First-principles data

[r2SCAN+rVV10, with independent particles] HfRu₂Ir₂Ga₃ in I4̄2d, no. 122: imaginary refractive index k of the film at 193 nm = 2.30, optical constant n of the film at a wavelength of 193 nm = 2.33, absorber thickness for OD = 3 at λ = 193 nm = 45 nm
[r2SCAN+U with the gap of HSE06, with independent particles] Ni₄Nb₂O₉ in P3c1, no. 158: imaginary refractive index k of the film at 193 nm = 1.12, optical constant n of the film at a wavelength of 193 nm = 2.27
[r2SCAN, with independent particles] MoNiB₂ in Pnma, no. 62: imaginary refractive index k of the film at 193 nm = 2.11, optical constant n of the film at a wavelength of 193 nm = 2.15, absorber thickness for OD = 3 at λ = 193 nm = 50 nm
[r2SCAN with the gap of HSE06, with independent particles] Ba₂RuH₆ in Fm3̄m, no. 225: imaginary refractive index k of the film at 193 nm = 1.19, optical constant n of the film at a wavelength of 193 nm = 2.40